{"formula": "LiPu2Cl6", "sg": "P21/c", "xc": "r2SCAN+rVV10", "saturation magnetization [T]": 0.62, "spin polarisation at the Fermi level [%]": 100}
{"formula": "RbYbP4O12", "sg": "P21/c", "xc": "r²SCAN", "electron density-of-states effective mass [mₑ]": 22, "conduction band effective density of states Nc at 300 K [cm⁻³]": 2.6e+21, "ΔE to next CB (same spin) [eV]": 0.00, "DOS effective mass m*_DOS (holes) [mₑ]": 12, "Nv at 300 K [cm⁻³]": 1.1e+21, "separation of the two highest valence bands in the VBM spin channel [eV]": 0.00}
{"formula": "monoclinic La5Pd5Ag2", "sg": "No. 12", "xc": "r²SCAN", "absorption cross section per particle volume (C_abs/V) for a small sphere immersed in water, 400 to 700 nm [μm²/μm³]": 19, "absorption cross section per particle volume (C_abs/V) for a small sphere immersed in water, 700 to 1350 nm [μm²/μm³]": 7.3}
{"formula": "tetragonal KCmS4", "sg": "No. 125", "xc": "r²SCAN", "Vzz(K) [×10²¹ V/m²]": -1.18, "quadrupole asymmetry parameter for potassium": 0.00, "modulus of the potassium nuclear quadrupole coupling e²Qq/h [MHz]": 1.72, "max. NQR freq. (K) [MHz]": 0.860, "Vzz(S) [×10²¹ V/m²]": 25.7, "quadrupole asymmetry parameter for sulfur": 0.06}
{"formula": "tetragonal Pr5Tl3", "sg": "No. 140", "xc": "r²SCAN", "remark": "4f moments left out", "slope of ln(magnetic moment) vs. ln(volume)": 5.70, "bulk modulus B [GPa]": 45.3}
{"formula": "tetragonal LaCu2Sb2O4S2", "sg": "No. 139", "xc": "r2SCAN+rVV10", "Fermi-level density of states [per eV per atom]": 0.26}
{"formula": "triclinic C22H24Cd2N6O14", "sg": "No. 2", "xc": "r2SCAN+rVV10", "hole effective mass at 16° from the a axis [mₑ]": 12, "hole mass 14° off [1−1−1] [mₑ]": 25}
{"formula": "La3MoN5", "sg": "I4/mcm", "xc": "r²SCAN", "lanthanum 5d occupation number per atom": 1.4, "centroid of the occupied La 5d PDOS (E_VBM = 0) [eV]": -2.81, "lanthanum 4f occupation number per atom": 0.2, "centroid of the occupied La 4f PDOS (E_VBM = 0) [eV]": -1.72, "molybdenum 4d occupation number per atom": 3.8, "centroid of the occupied Mo 4d PDOS (E_VBM = 0) [eV]": -4.53}